Within GGA-PBEsol, La3Ge [I4/mmm] (on the lattice of La3Sn) is found to have an electronic density of states near the Fermi level (within about 0.2 eV) of 1.275 states/eV per atom, an average electron speed at the Fermi level of 3.742 10⁵ m/s, a direction-averaged Drude plasma frequency of 4.513 eV, an ab-plane unscreened plasma frequency of 4.653 eV, a (ρλ)_avg over directions of 11.03 10⁻¹⁶ Ω m² and an in-plane ρλ product of 10.20 10⁻¹⁶ Ω m².
ScAu4Zn3 [P4/mmm] was studied in r²SCAN, where its electronic density of states near the Fermi level (within about 0.2 eV) equals 0.320 states/eV per atom.
VZnGa2 [P4/mmm] was studied in GGA-PBEsol, where its electronic density of states near the Fermi level (within about 0.2 eV) equals 0.810 states/eV per atom, its average electron speed at the Fermi level equals 2.783 10⁵ m/s, its spin polarization near EF equals 45.68 %, its VRH shear modulus G equals 56.24 GPa, its VRH Young's modulus equals 146.7 GPa and its elastic constant C11 equals 168.9 GPa.
LaYPdZn [Amm2] was studied in r2SCAN+SOC, where its electronic density of states near the Fermi level (within about 0.2 eV) equals 0.949 states/eV per atom and its average electron speed at the Fermi level equals 2.928 10⁵ m/s.
BaYB2O6 [R-3] (on the lattice of BaScB2O6) was studied in OFR2, where its electronic density of states near the Fermi level (within about 0.2 eV) equals 0.813 states/eV per atom.
Ti2Se [P4/nmm] (on the lattice of Zr2Se) was studied in r²SCAN, where its electronic density of states near the Fermi level (within about 0.2 eV) equals 0.521 states/eV per atom, its direction-averaged Drude plasma frequency equals 2.182 eV, its ab-plane unscreened plasma frequency equals 2.659 eV, its unscreened plasma frequency along c equals 0.378 eV, its (ρλ)_avg over directions equals 33.11 10⁻¹⁶ Ω m² and its in-plane ρλ product equals 22.30 10⁻¹⁶ Ω m².
Within LDA, CaIrP [P-6m2] is found to have an electronic density of states near the Fermi level (within about 0.2 eV) of 0.636 states/eV per atom and an average electron speed at the Fermi level of 5.135 10⁵ m/s.
LuCoPO [P4/nmm] (+1.5% biaxial strain in the (001) plane, other dimensions held) was studied in r2SCAN+rVV10, where its electronic density of states near the Fermi level (within about 0.2 eV) equals 0.213 states/eV per atom, its spin polarization near EF equals 31.87 %, its highest spin magnetic moment among all atomic sites equals 0.575 μ_B, its total energy per atom referenced to zero strain equals 6.415 meV per atom and its average in-plane stress (tensile positive) equals 4.892 GPa.
ScFe2In [Fm-3m] was studied in PBEsol+SOC, where its electronic density of states near the Fermi level (within about 0.2 eV) equals 1.723 states/eV per atom, its highest spin magnetic moment among all atomic sites equals 1.908 μ_B and its largest magnitude of the atomic orbital moment μL equals 0.102 μ_B.
Within optB86b-vdW, TaPt2 [I4/mmm] is found to have an electronic density of states near the Fermi level (within about 0.2 eV) of 0.417 states/eV per atom and an average electron speed at the Fermi level of 5.121 10⁵ m/s.
KGeO3 [P4mm] (on the lattice of KSnO3) was studied in HSE (remark: doubtful: the average over energy may be far from the value at the Fermi level itself, and can even change the other way), where its electronic density of states near the Fermi level (within about 0.2 eV) equals 0.941 states/eV per atom.
Within LDA, BaSrIrGa [R3m] is found to have an electronic density of states near the Fermi level (within about 0.2 eV) of 0.782 states/eV per atom and an average electron speed at the Fermi level of 2.609 10⁵ m/s.
Within TASK, Pt4SiGe3 [Cm] is found to have an electronic density of states near the Fermi level (within about 0.2 eV) of 0.302 states/eV per atom.
Ta3Nb4 [I4/mmm] (+0.75% biaxial strain in the (110) plane) was studied in r²SCAN, where its electronic density of states near the Fermi level (within about 0.2 eV) equals 1.431 states/eV per atom, its total energy per atom referenced to zero strain equals 1.288 meV per atom and its average in-plane stress (tensile positive) equals 1.245 GPa.
Ag2HgPbTe4 [I-42m] was studied in LDA, where its electronic density of states near the Fermi level (within about 0.2 eV) equals 0.240 states/eV per atom.
Within SCAN, Ni2CuIn [P4/mmm] is found to have an electronic density of states near the Fermi level (within about 0.2 eV) of 0.350 states/eV per atom and an average electron speed at the Fermi level of 4.341 10⁵ m/s.
CoPt2Al4 [R-3m] (+1.2% biaxial strain in the (0001) plane) was studied in r²SCAN, where its electronic density of states near the Fermi level (within about 0.2 eV) equals 0.157 states/eV per atom, its total energy per atom referenced to zero strain equals 4.338 meV per atom and its average in-plane stress (tensile positive) equals 3.951 GPa.
Within LDA, Ta2MoSe4Te2 [P3m1] (-1.2% uniaxial strain along [11-20]) is found to have an electronic density of states near the Fermi level (within about 0.2 eV) of 0.677 states/eV per atom.
tulameenite (FePt2Cu) was studied in r²SCAN, where its electronic density of states near the Fermi level (within about 0.2 eV) equals 0.546 states/eV per atom, its average electron speed at the Fermi level equals 5.668 10⁵ m/s, its spin polarization near EF equals -42.83 % and its highest spin magnetic moment among all atomic sites equals 3.353 μ_B.
Within GGA-PBEsol, CaAg2 [Imma] is found to have an electronic density of states near the Fermi level (within about 0.2 eV) of 0.374 states/eV per atom.
Within LDA, Ru2Al [P-3m1] (on the lattice of Cu2Al) is found to have an electronic density of states near the Fermi level (within about 0.2 eV) of 1.105 states/eV per atom, a spin polarization near EF of 1.31 % and a highest spin magnetic moment among all atomic sites of 0.439 μ_B.
Ta2Nb2Ru [I4/mmm] was studied in GGA-PBEsol, where its electronic density of states near the Fermi level (within about 0.2 eV) equals 0.617 states/eV per atom, its VRH shear modulus G equals 81.77 GPa, its VRH Young's modulus equals 218.8 GPa, its elastic constant C11 equals 344.3 GPa, its elastic constant C12 equals 185.8 GPa and its elastic constant C13 equals 152.2 GPa.
SrCaAuAl [Amm2] was studied in HSE12, where its electronic density of states near the Fermi level (within about 0.2 eV) equals 0.642 states/eV per atom and its average electron speed at the Fermi level equals 5.364 10⁵ m/s.
HfZrCS [P-6m2] was studied in MS-B86bl, where its electronic density of states near the Fermi level (within about 0.2 eV) equals 0.188 states/eV per atom.